When Hf₅C₂N₃ in R3̄m is calculated with PET-OMAD-S (machine-learned potential), the lowest optical phonon frequency at Γ (imaginary shown as negative) is 78.34 cm^-1.
We ran MACE-MPA-0 (machine-learned potential) on TiIrO4 in Cmmm and found that its lowest optical phonon frequency at Γ (imaginary shown as negative) is -174.4 cm^-1.
When CrCS in Pmn2₁ is calculated with LDA, the lowest optical phonon frequency at Γ (imaginary shown as negative) is 75.81 cm^-1.
We ran SevenNet-0 (machine-learned potential) on ZrSiC₂ in R3m and found that its lowest optical phonon frequency at Γ (imaginary shown as negative) is 141.6 cm^-1.
We ran MACE-MPA-0+D3(BJ) (machine-learned potential) on MgCdCl4 in C2/m and found that its lowest optical phonon frequency at Γ (imaginary shown as negative) is 69.84 cm^-1.
When Li₂CdSiGe₂ in R3m is calculated with PET-OMat-S (machine-learned potential), the lowest optical phonon frequency at Γ (imaginary shown as negative) is 49.04 cm^-1.
When Ag₂CuAl in Cm is calculated with PBEsol, the lowest optical phonon frequency at Γ (imaginary shown as negative) is 66.99 cm^-1.
When ordered Mg₀.₈Cd₀.₂O in Immm is calculated with SevenNet-0 (machine-learned potential), the lowest optical phonon frequency at Γ (imaginary shown as negative) is 81.59 cm^-1.
When zirconium orthogermanate (ZrGeO₄) in Cmmm is calculated with MACE-MPA-0 (machine-learned potential), the lowest optical phonon frequency at Γ (imaginary shown as negative) is 134.6 cm^-1.
We ran MACE-MPA-0 (machine-learned potential) on LaSi₂TaO₈ in I4̄m2 and found that its lowest optical phonon frequency at Γ (imaginary shown as negative) is 110.5 cm^-1.
We ran LDA on zinc tin diarsenide (ZnSnAs₂) in P3m1 and found that its lowest optical phonon frequency at Γ (imaginary shown as negative) is 41.21 cm^-1.
When PdSeS in Pca2₁ is calculated with PBEsol, the lowest optical phonon frequency at Γ (imaginary shown as negative) is 37.88 cm^-1.
When YScIn₂N₄ in R3̄m is calculated with MACE-MPA-0 (machine-learned potential), the lowest optical phonon frequency at Γ (imaginary shown as negative) is 67.38 cm^-1.
When RhCo₂ in P3̄m1 is calculated with SevenNet-0 (machine-learned potential), the lowest optical phonon frequency at Γ (imaginary shown as negative) is 87.39 cm^-1.
We ran PBEsol on Al₂CS in R3m and found that its lowest optical phonon frequency at Γ (imaginary shown as negative) is 91.04 cm^-1.
We ran PBEsol on NbMn in Cmmm and found that its lowest optical phonon frequency at Γ (imaginary shown as negative) is 192.7 cm^-1.
When ordered In₀.₂Ga₀.₆Al₀.₂As in Imm2 is calculated with PET-MAD-S 1.6 (machine-learned potential), the lowest optical phonon frequency at Γ (imaginary shown as negative) is 51.69 cm^-1.
We ran PBEsol on Ti₄MoN₅ in C2/m and found that its lowest optical phonon frequency at Γ (imaginary shown as negative) is 118.4 cm^-1.
When ZrPbPBr in Pmn2₁ is calculated with optB88-vdW, the lowest optical phonon frequency at Γ (imaginary shown as negative) is 33.95 cm^-1.
We ran PET-OMat-S (machine-learned potential) on ordered Sb₂S₁.₅Te₁.₅ in C2/m (remark: doubtful: it relaxed to a cell whose proportions differ from the given one's by over 8%) and found that its lowest optical phonon frequency at Γ (imaginary shown as negative) is 27.57 cm^-1.
We ran SevenNet-l3i5+D3(BJ) (machine-learned potential) on CeZrO₂S₂ in R3m and found that its lowest optical phonon frequency at Γ (imaginary shown as negative) is 79.91 cm^-1.
We ran PET-OMAD-S (machine-learned potential) on ordered Hf₀.₅Zr₀.₅Si in Pmn2₁ and found that its lowest optical phonon frequency at Γ (imaginary shown as negative) is 112.3 cm^-1.
When Si₅CGe₄ in R3m is calculated with MACE-MPA-0 (machine-learned potential), the lowest optical phonon frequency at Γ (imaginary shown as negative) is 54.07 cm^-1.
When Bh CoPt in P-6m2 is calculated with PBEsol, the lowest optical phonon frequency at Γ (imaginary shown as negative) is 143.6 cm^-1.